Simulation summary

[r2SCAN meta-GGA] Y5Sn2Si2 (space group No. 64): ħω_p (intraband, unscreened) = 2.31 eV, lowest principal unscreened plasma frequency = 1.47 eV, lowest plasmon energy = 14.12 eV, fraction of incident sunlight absorbed by an opaque specimen = 52 %, VLT (10 nm film) = 35 %, energy width ΔE of the hyperbolic window = 0.00 eV
[HSE06 hybrid DFT] FrLiMgS2 (space group No. 119): calculated energy gap = 4.23 eV
[r2SCAN+U shifted to the HSE06 gap] CH3CeO7S (space group No. 78): direct optical absorption onset E_onset at 1 μm⁻¹ = 5.39 eV, calculated onset energy in excess of the band gap Eg = 0.73 eV, direct optical absorption onset E_onset at 10 μm⁻¹ = 7.23 eV, α at 589 nm (direct transitions only) = 0.00 per μm, ideal solar conversion efficiency of a 0.5 micron thick PV cell without phonon-assisted absorption = 0.0 %
[r2SCAN+U] KNaPuF6 (space group No. 163): saturation magnetization = 0.28 T
[r2SCAN+rVV10] RbTl2IF2 (space group No. 11): m*_DOS (electrons) = 2.0 m_e, 300 K effective density of conduction-band states NC = 7e+19 cm⁻³, gap to the next-higher conduction band = 0.08 eV, effective hole mass = 0.97 m_e, hole density-of-states effective mass = 1.1 m_e, effective density of states in the valence band at 300 K = 3e+19 cm⁻³
[r2SCAN meta-GGA] SrAl2Sn2 (space group No. 139): ħω_p (intraband, unscreened) = 6.47 eV, lowest principal unscreened plasma frequency = 2.34 eV, lowest plasmon energy = 12.45 eV, fraction of incident sunlight absorbed by an opaque specimen = 36 %, VLT (10 nm film) = 16 %, energy width ΔE of the hyperbolic window = 0.85 eV
[r2SCAN meta-GGA] MgRhIr2 (space group No. 44): mean atoms-in-molecules (AIM) charge on Mg = 1.62 e, mean atoms-in-molecules (AIM) charge on Rh = -0.44 e, mean atoms-in-molecules (AIM) charge on Ir = -0.59 e
[r2SCAN+U shifted to the HSE06 gap] FeP4O12 (space group No. 4): real part of the refractive index for E ∥ b at 589 nm = 0.82, refractive index at 589 nm at 30° to the c axis = 1.60, real part of the refractive index at 589 nm with the electric field 20° off the a axis = 1.64
[r2SCAN meta-GGA] ordered Ga0.25Al1.75O3 (space group No. 148): number of 4s electrons per gallium atom in filled states = 0.5, centre of gravity of the occupied Ga 4s states with respect to the top of the valence band = -5.77 eV, number of 4p electrons per gallium atom in filled states = 0.8, centre of gravity of the occupied Ga 4p states with respect to the top of the valence band = -3.72 eV, number of 3p electrons per aluminum atom in filled states = 0.7, centre of gravity of the occupied Al 3p states with respect to the top of the valence band = -3.64 eV
[r2SCAN meta-GGA] Pd8AuAs2 (space group No. 12): shortest Pd–As bond length = 2.40 angstrom, shortest Pd–Au bond length = 2.70 angstrom
[GW (G0W0@r2SCAN)] Hg2Nb2O7 pyrochlore: calculated smallest valence-to-conduction band separation at the same k-point = 2.38 eV, Z factor at the valence band edge = 0.73, QP weight at the CBM = 0.81, calculated Eg (with SOC) = 1.78 eV, calculated spin-orbit-corrected direct band-gap energy = 2.34 eV; vs experiment: band gap 1.8 eV
[r2SCAN meta-GGA] LaZn2Si2 (space group No. 139): Vzz(La) = 6.58 ×10²¹ V/m², EFG asymmetry parameter η at the La site = 0.00, La quadrupolar coupling magnitude = 32.8 MHz, max. NQR freq. (La) = 7.02 MHz, Vzz(Zn) = -2.71 ×10²¹ V/m², EFG asymmetry parameter η at the Zn site = 0.00